Relaxed structures from a DFT study of Na on Zn's site at the Te core of the 30° Shockley partial in ZnTe (F-43m)

They can include metastable forms and reference structures, such as a clean host or a free molecule. Learned potentials proposed many of the starting structures, and made any amorphous part.

The defect in the dipole's cell (NaTe288Zn287, charge +2, net moment 1 μB), relaxed in r2SCAN:
576
Lattice="23.1802 -21.2111 1.0321 21.8721 21.2111 -1.1864 0 0 17.2967" pbc="T T T"
Zn 14.388 11.008 -0.458
Zn 29.384 11.051 -0.523
Te 29.38 13.681 -0.479
Te 16.914 6.569 -0.387
Zn 19.406 7.461 -0.351
Zn 26.925 7.52 -0.409
Te 19.408 10.118 -0.382
Te 26.904 10.156 -0.428
Zn 21.901 11.01 -0.377
Te 14.42 13.676 -0.45
Te 21.922 13.662 -0.352
Zn 16.933 14.539 -0.368
Zn 24.413 14.558 -0.381
Zn 24.527 3.979 -0.261
Te 24.453 6.618 -0.347
Te 24.46 17.207 -0.305
Zn 19.51 18.093 -0.261
Te 22.061 3.077 -0.236
Te 27.24 -0.454 -0.053
Zn 22.257 0.441 -0.075
Zn 29.672 0.505 -0.07
Te 24.943 -3.976 0.122
Zn 19.929 -3.102 0.114
Zn 27.437 -3.105 0.149
Zn 14.853 0.502 0.129
Te 17.456 -4.018 0.172
Te 15.021 -7.543 0.347
Te 32.586 -3.902 0.276
Zn 32.567 -6.595 0.365
Zn 10.005 -6.693 0.598
Zn 12.473 -3.225 0.556
Zn 35.128 -3.137 0.648
Te 9.991 -4.062 0.692
Te 40.174 -4.013 0.743
Zn 5.077 -3.095 0.826
Te 42.839 -0.461 0.912
Te 35.368 -0.448 0.945
Te 5.193 -0.442 0.957
Zn 40.372 0.45 0.962
Zn 2.729 0.47 1.024
Zn 9.916 0.458 0.991
Te 12.407 -0.6 1.218
Te 40.548 3.094 1.177
Zn 5.453 3.998 1.248
Te 10.232 3.001 1.257
Zn 35.691 4.094 1.331
Te 35.676 6.704 1.406
Zn 8.087 7.498 1.435
Zn 33.173 0.73 1.542
Te 33.183 3.289 1.599
Te 13.124 6.714 1.608
Zn 30.649 7.568 1.612
Te 30.643 10.188 1.624
Te 28.189 6.644 1.748
Zn 15.617 7.49 1.737
Te 15.665 10.152 1.713
Zn 25.645 11.026 1.742
Zn 28.134 14.548 1.701
Zn 28.229 4.014 1.826
Te 20.699 6.605 1.819
Zn 23.183 7.493 1.811
Te 23.16 10.137 1.784
Zn 18.162 11.016 1.774
Te 18.186 13.671 1.795
Te 25.648 13.667 1.772
Zn 20.686 14.552 1.816
Te 18.302 3.071 1.881
Te 25.787 3.084 1.911
Zn 20.779 3.962 1.904
Te 20.742 17.204 1.893
Zn 23.243 18.109 1.875
Na 12.922 3.812 2.02
Te 23.506 -0.453 2.114
Te 30.97 -0.437 2.12
Zn 25.971 0.448 2.091
Zn 18.625 0.458 2.11
Te 16.198 -0.529 2.179
Te 26.114 -18.099 2.263
Zn 21.177 -17.211 2.305
Te 21.184 -3.983 2.287
Te 28.736 -3.965 2.338
Zn 23.669 -3.097 2.269
Te 21.248 -14.568 2.386
Te 28.74 -14.565 2.373
Zn 23.753 -13.678 2.36
Te 23.775 -11.029 2.391
Zn 18.788 -10.157 2.435
Zn 26.281 -10.153 2.403
Te 18.76 -7.518 2.422
Te 26.271 -7.496 2.377
Zn 21.251 -6.628 2.367
Zn 28.777 -6.632 2.426
Zn 16.253 -3.17 2.355
Zn 31.244 -3.114 2.388
Zn 16.308 -13.657 2.476
Te 16.289 -11.029 2.516
Te 31.295 -11.043 2.482
Zn 33.806 -10.17 2.594
Te 33.822 -7.488 2.552
Zn 13.792 -6.817 2.561
Te 13.827 -4.2 2.551
Zn 11.274 -10.194 2.682
Te 11.272 -7.572 2.725
Zn 36.346 -6.666 2.741
Te 36.399 -3.993 2.813
Zn 8.759 -3.182 2.883
Zn 38.936 -3.13 2.91
Te 6.272 -4.026 2.97
Te 8.735 -0.537 3.072
Te 39.1 -0.466 3.105
Zn 36.669 0.503 3.131
Zn 44.094 0.451 3.089
Te 1.52 -0.448 3.198
Zn 6.333 0.487 3.17
Te 6.652 3.103 3.438
Zn 39.351 4.012 3.354
Te 36.848 3.124 3.466
Zn 9.207 3.923 3.483
Te 9.344 6.587 3.6
Zn 34.424 7.562 3.592
Zn 11.877 7.497 3.741
Zn 31.886 4.123 3.78
Te 31.921 6.726 3.759
Te 11.865 10.167 3.76
Zn 29.385 11.047 3.802
Te 29.388 13.677 3.841
Te 16.93 6.581 3.914
Zn 26.926 7.519 3.915
Te 19.413 10.126 3.94
Te 26.904 10.155 3.896
Zn 14.387 10.999 3.862
Zn 21.906 11.013 3.95
Te 14.418 13.668 3.878
Zn 24.415 14.556 3.947
Te 29.49 3.122 3.994
Te 24.452 6.618 3.976
Zn 19.418 7.472 3.971
Te 21.923 13.664 3.974
Zn 16.931 14.534 3.958
Te 24.461 17.204 4.025
Te 12.542 -0.667 4.064
Te 14.716 2.902 4.124
Te 22.06 3.08 4.089
Zn 17.105 3.933 4.084
Zn 24.526 3.979 4.062
Zn 19.507 18.09 4.065
Te 19.804 -0.463 4.308
Te 27.241 -0.451 4.275
Zn 22.267 0.446 4.275
Zn 29.672 0.504 4.257
Zn 24.9 -17.207 4.442
Te 24.942 -3.974 4.448
Zn 15.027 0.357 4.351
Te 22.394 -18.112 4.459
Te 24.99 -14.561 4.52
Zn 27.507 -13.689 4.544
Te 22.504 -7.502 4.534
Zn 25.001 -6.626 4.529
Te 17.473 -4.02 4.537
Zn 19.944 -3.104 4.453
Zn 27.436 -3.102 4.475
Te 17.518 -14.563 4.626
Zn 20.018 -13.678 4.557
Te 20.025 -11.035 4.593
Te 27.536 -11.03 4.571
Zn 22.524 -10.151 4.553
Zn 30.052 -10.169 4.642
Te 30.056 -7.493 4.604
Zn 17.516 -6.66 4.596
Te 32.582 -3.908 4.601
Zn 12.533 -3.306 4.649
Zn 15.048 -10.2 4.711
Te 15.038 -7.576 4.735
Zn 32.563 -6.602 4.692
Te 12.538 -11.029 4.831
Zn 10.022 -6.716 4.908
Te 10.039 -4.09 4.966
Zn 35.124 -3.14 4.972
Te 40.172 -4.017 5.069
Zn 10.149 0.435 5.082
Zn 5.08 -3.11 5.16
Te 42.829 -0.463 5.233
Te 5.212 -0.463 5.349
Te 35.366 -0.451 5.27
Zn 40.364 0.451 5.284
Zn 2.739 0.465 5.395
Te 40.545 3.095 5.503
Te 10.635 2.997 5.617
Zn 5.465 3.988 5.616
Zn 35.689 4.092 5.655
Te 35.675 6.702 5.733
Zn 8.115 7.448 5.775
Zn 33.172 0.729 5.869
Te 33.181 3.287 5.924
Te 13.13 6.513 5.942
Zn 30.652 7.576 5.937
Te 30.649 10.196 5.95
Te 15.64 10.094 6.033
Zn 28.151 14.561 6.023
Zn 13.249 3.825 6.053
Zn 28.231 4.018 6.15
Te 20.706 6.605 6.143
Te 28.191 6.648 6.074
Zn 15.636 7.422 6.057
Zn 23.19 7.497 6.136
Te 23.166 10.141 6.109
Zn 18.142 10.985 6.096
Zn 25.653 11.032 6.067
Te 18.173 13.646 6.119
Te 25.661 13.675 6.095
Zn 20.674 14.537 6.141
Te 25.788 3.087 6.237
Te 20.734 17.191 6.217
Zn 23.234 18.097 6.202
Te 18.366 3.062 6.268
Zn 20.832 3.963 6.262
Te 30.969 -0.437 6.446
Zn 18.536 0.431 6.449
Zn 25.979 0.452 6.422
Te 23.517 -0.453 6.452
Te 26.126 -18.104 6.607
Zn 21.174 -17.21 6.631
Te 21.19 -3.983 6.627
Zn 23.674 -3.097 6.6
Te 16.081 -0.546 6.561
Te 21.244 -14.567 6.711
Te 28.75 -14.575 6.713
Zn 23.747 -13.676 6.684
Te 23.77 -11.026 6.714
Zn 26.275 -10.15 6.722
Te 26.268 -7.494 6.699
Zn 21.252 -6.628 6.698
Zn 28.774 -6.63 6.746
Te 28.733 -3.964 6.662
Zn 16.209 -3.177 6.702
Zn 31.242 -3.114 6.712
Zn 16.309 -13.666 6.811
Te 31.301 -11.081 6.815
Zn 18.789 -10.154 6.766
Te 18.762 -7.516 6.762
Te 16.296 -11.041 6.864
Zn 33.796 -10.166 6.932
Te 33.818 -7.49 6.882
Zn 13.757 -6.679 6.879
Te 13.728 -4.046 6.859
Zn 11.277 -10.166 7.011
Te 11.265 -7.54 7.065
Zn 36.344 -6.67 7.065
Te 36.397 -3.996 7.138
Zn 8.815 -3.151 7.138
Zn 38.934 -3.132 7.234
Te 9.034 -0.549 7.246
Te 6.318 -4.011 7.287
Te 39.098 -0.468 7.429
Zn 44.069 0.454 7.411
Te 1.485 -0.458 7.522
Zn 6.552 0.449 7.491
Zn 36.668 0.503 7.456
Te 6.797 3.075 7.74
Zn 39.347 4.012 7.681
Te 36.845 3.124 7.791
Zn 9.396 3.797 7.851
Te 9.376 6.502 7.941
Zn 34.426 7.571 7.916
Zn 31.888 4.127 8.105
Te 31.923 6.732 8.084
Zn 11.88 7.424 8.085
Te 11.878 10.107 8.061
Zn 29.386 11.052 8.126
Te 16.927 6.581 8.249
Zn 26.927 7.521 8.241
Te 26.906 10.157 8.222
Zn 14.387 10.982 8.183
Te 14.415 13.653 8.198
Te 29.384 13.681 8.17
Te 14.498 3.029 8.313
Te 29.491 3.125 8.319
Te 24.454 6.619 8.302
Zn 19.427 7.467 8.294
Te 19.41 10.121 8.264
Zn 21.905 11.012 8.272
Te 21.925 13.663 8.296
Zn 16.927 14.526 8.28
Zn 24.419 14.559 8.268
Te 24.475 17.207 8.342
Te 22.08 3.075 8.438
Zn 17.003 3.931 8.361
Zn 24.543 3.98 8.398
Zn 19.505 18.085 8.389
Te 12.244 -0.577 8.514
Te 19.777 -0.465 8.628
Te 27.242 -0.45 8.605
Zn 14.716 0.408 8.622
Zn 22.249 0.437 8.597
Zn 29.674 0.508 8.583
Te 22.39 -18.111 8.783
Zn 24.894 -17.205 8.769
Te 24.986 -14.558 8.839
Te 24.943 -3.973 8.778
Zn 19.924 -3.104 8.779
Zn 27.436 -3.101 8.8
Zn 20.017 -13.676 8.883
Zn 27.498 -13.675 8.86
Te 20.025 -11.033 8.923
Te 27.531 -11.02 8.888
Zn 30.047 -10.161 8.949
Zn 22.522 -10.148 8.879
Te 22.503 -7.5 8.864
Te 30.056 -7.489 8.921
Zn 17.503 -6.649 8.929
Zn 25.001 -6.625 8.854
Te 17.449 -4.011 8.873
Te 32.583 -3.906 8.925
Te 17.518 -14.563 8.961
Zn 15.036 -10.155 9.029
Te 15.01 -7.523 9.04
Zn 32.563 -6.599 9.018
Zn 12.44 -3.128 9.029
Te 12.538 -11.018 9.155
Zn 10.001 -6.663 9.244
Te 9.98 -4.038 9.321
Zn 35.125 -3.141 9.297
Te 40.169 -4.024 9.391
Zn 5.097 -3.099 9.472
Te 35.366 -0.451 9.595
Te 42.826 -0.468 9.56
Te 5.234 -0.446 9.597
Zn 40.362 0.445 9.61
Zn 2.758 0.47 9.668
Te 40.542 3.089 9.824
Zn 5.513 3.993 9.887
Zn 35.691 4.1 9.981
Te 10.689 3.005 10.135
Te 35.676 6.711 10.057
Zn 8.106 7.477 10.06
Zn 33.177 0.735 10.194
Te 33.184 3.293 10.249
Te 13.151 6.59 10.299
Zn 30.653 7.58 10.262
Te 30.649 10.202 10.275
Zn 28.145 14.571 10.346
Zn 13.178 3.935 10.395
Te 28.193 6.65 10.399
Zn 15.661 7.459 10.399
Te 15.651 10.12 10.362
Te 23.163 10.139 10.433
Zn 18.154 10.998 10.422
Zn 25.649 11.034 10.391
Te 18.18 13.656 10.443
Te 25.658 13.677 10.421
Zn 28.237 4.019 10.479
Te 20.698 6.603 10.47
Zn 23.186 7.493 10.461
Zn 20.682 14.545 10.464
Te 20.744 17.198 10.538
Zn 23.247 18.107 10.519
Te 18.291 3.07 10.552
Te 25.795 3.085 10.569
Zn 20.779 3.96 10.567
Zn 11.132 0.388 10.652
Zn 18.479 0.436 10.747
Zn 25.965 0.448 10.747
Te 15.996 -0.467 10.81
Te 23.498 -0.455 10.779
Te 30.974 -0.432 10.77
Te 26.16 -18.099 10.904
Zn 23.664 -3.099 10.926
Zn 21.166 -17.211 10.95
Te 21.246 -14.569 11.032
Te 28.753 -14.567 11.011
Zn 23.747 -13.673 11.004
Te 23.773 -11.026 11.036
Zn 26.275 -10.146 11.043
Te 26.271 -7.492 11.021
Zn 21.244 -6.624 11.024
Te 21.175 -3.979 10.954
Te 28.738 -3.961 10.983
Zn 16.165 -3.102 11.007
Zn 31.245 -3.109 11.035
Zn 16.303 -13.639 11.135
Te 31.3 -11.062 11.115
Zn 18.784 -10.147 11.093
Te 18.753 -7.508 11.09
Zn 28.775 -6.627 11.064
Te 16.282 -11.006 11.187
Zn 33.811 -10.194 11.236
Te 33.824 -7.509 11.196
Zn 13.749 -6.647 11.206
Te 13.699 -4.014 11.172
Zn 11.275 -10.154 11.332
Te 11.262 -7.527 11.38
Zn 36.345 -6.677 11.387
Te 36.398 -4.002 11.46
Zn 8.779 -3.089 11.526
Te 6.301 -4.001 11.616
Zn 38.933 -3.136 11.558
Te 8.847 -0.455 11.727
Zn 44.095 0.448 11.725
Te 39.096 -0.471 11.755
Te 1.519 -0.448 11.826
Zn 6.42 0.522 11.771
Zn 36.668 0.502 11.778
Zn 39.35 4.011 12.001
Te 6.753 3.138 12.056
Te 36.848 3.124 12.114
Zn 9.331 3.982 12.181
Zn 34.427 7.58 12.24
Te 9.342 6.632 12.254
Zn 31.892 4.131 12.431
Te 31.925 6.736 12.408
Zn 11.876 7.457 12.446
Te 11.879 10.135 12.393
Te 26.906 10.159 12.545
Zn 14.391 10.993 12.518
Zn 29.386 11.06 12.45
Te 14.419 13.662 12.525
Te 29.387 13.692 12.492
Te 14.509 3.075 12.586
Te 29.497 3.127 12.645
Te 16.932 6.604 12.586
Te 24.45 6.616 12.626
Zn 19.431 7.479 12.626
Zn 26.924 7.522 12.564
Te 19.413 10.13 12.591
Zn 21.907 11.017 12.598
Te 21.925 13.667 12.622
Zn 16.932 14.53 12.606
Zn 24.418 14.565 12.593
Te 22.051 3.075 12.742
Zn 17.007 3.959 12.69
Zn 24.521 3.975 12.714
Te 24.469 17.213 12.67
Zn 19.509 18.089 12.709
Te 19.72 -0.454 12.944
Te 27.246 -0.452 12.922
Zn 22.206 0.436 12.914
Zn 29.676 0.508 12.906
Te 12.371 -0.464 12.955
Zn 14.806 0.473 12.984
Te 22.391 -18.113 13.093
Zn 24.893 -17.204 13.059
Te 24.947 -3.976 13.097
Zn 19.897 -3.092 13.099
Zn 27.44 -3.103 13.122
Te 24.989 -14.558 13.154
Zn 20.021 -13.679 13.204
Zn 27.501 -13.674 13.171
Te 20.031 -11.037 13.239
Te 27.532 -11.019 13.205
Zn 22.528 -10.151 13.201
Te 22.509 -7.504 13.182
Te 30.056 -7.481 13.238
Zn 17.486 -6.623 13.246
Zn 25.005 -6.627 13.177
Te 17.411 -3.981 13.178
Te 32.585 -3.903 13.243
Te 17.521 -14.564 13.272
Zn 30.046 -10.153 13.261
Zn 32.565 -6.595 13.326
Zn 12.436 -3.075 13.317
Zn 15.027 -10.118 13.36
Te 14.987 -7.476 13.382
Te 12.537 -11.006 13.476
Zn 10.009 -6.665 13.561
Te 10.002 -4.034 13.638
Zn 35.127 -3.139 13.618
Te 40.173 -4.02 13.715
Zn 5.088 -3.086 13.795
Te 42.833 -0.464 13.874
Te 5.227 -0.434 13.937
Te 35.368 -0.45 13.918
Zn 40.368 0.449 13.927
Zn 2.754 0.465 14.008
Zn 10.11 0.489 13.952
Te 40.548 3.093 14.145
Zn 5.428 4.018 14.18
Zn 35.692 4.094 14.302
Te 10.541 3.08 14.367
Te 35.677 6.705 14.376
Zn 8.078 7.53 14.401
Zn 33.175 0.731 14.516
Te 33.185 3.289 14.573
Te 13.115 6.536 14.631
Zn 30.653 7.583 14.585
Te 30.652 10.206 14.597
Zn 13.157 3.835 14.708
Te 28.193 6.651 14.721
Zn 15.623 7.432 14.738
Te 15.639 10.103 14.691
Zn 25.649 11.034 14.714
Te 25.658 13.677 14.744
Zn 28.144 14.571 14.671
Zn 28.231 4.02 14.798
Te 20.699 6.602 14.796
Zn 23.184 7.494 14.786
Te 23.164 10.139 14.757
Zn 18.142 10.988 14.751
Te 18.175 13.649 14.769
Zn 20.676 14.541 14.789
Zn 23.235 18.104 14.844
Te 18.295 3.07 14.868
Te 25.788 3.086 14.884
Zn 20.778 3.957 14.888
Te 20.735 17.195 14.863
Te 23.506 -0.456 15.076
Te 30.973 -0.436 15.093
Zn 18.454 0.437 15.102
Zn 25.97 0.45 15.059
Te 26.106 -18.097 15.216
Zn 23.667 -3.099 15.24
Te 15.969 -0.474 15.201
Zn 21.177 -17.212 15.27
Te 28.735 -14.548 15.337
Zn 23.753 -13.677 15.325
Te 26.274 -7.495 15.347
Zn 21.25 -6.627 15.338
Te 21.181 -3.983 15.255
Te 28.738 -3.964 15.308
Zn 16.161 -3.104 15.341
Te 21.25 -14.569 15.354
Zn 16.309 -13.658 15.446
Te 23.777 -11.028 15.36
Te 31.289 -11.019 15.441
Zn 18.791 -10.152 15.406
Zn 26.282 -10.151 15.369
Te 18.76 -7.514 15.388
Zn 28.779 -6.631 15.391
Zn 31.247 -3.114 15.358
Te 16.295 -11.029 15.483
Te 33.821 -7.471 15.514
Zn 33.798 -10.143 15.55
Zn 13.723 -6.567 15.553
Te 13.648 -3.903 15.552
Zn 11.28 -10.15 15.657
Te 11.261 -7.519 15.707
Zn 36.349 -6.661 15.71
Te 36.402 -3.989 15.784
Zn 8.799 -3.156 15.839
Te 6.301 -3.999 15.941
Zn 38.939 -3.127 15.881
Zn 44.078 0.453 16.05
Te 8.934 -0.513 16.057
Te 39.105 -0.464 16.078
Zn 6.472 0.472 16.115
Zn 36.673 0.504 16.103
Te 1.494 -0.451 16.151
Te 6.631 3.112 16.336
Zn 39.355 4.011 16.324
Te 36.85 3.125 16.438
Zn 9.134 4.001 16.42
Te 9.327 6.646 16.56
Zn 34.426 7.564 16.559
Te 31.922 6.729 16.73
Te 11.864 10.187 16.691
Zn 31.887 4.125 16.752
Zn 11.865 7.522 16.751
Te 14.45 3.02 16.91
Te 29.491 3.123 16.965
Zn 16.927 3.901 16.978
Te 19.793 -0.463 17.236
Te 22.389 -18.111 17.424
Zn 24.893 -17.202 17.399
Te 24.987 -14.557 17.485
Zn 20.023 -13.679 17.527
Zn 27.498 -13.675 17.507
Te 27.535 -11.019 17.539
Zn 22.529 -10.152 17.525
Te 22.507 -7.504 17.503
Zn 25.005 -6.629 17.501
Te 17.522 -14.564 17.595
Te 20.03 -11.036 17.562
Zn 30.047 -10.148 17.605
Te 30.057 -7.478 17.572
Zn 17.511 -6.657 17.556
Zn 15.041 -10.175 17.652
Te 12.539 -11.026 17.793
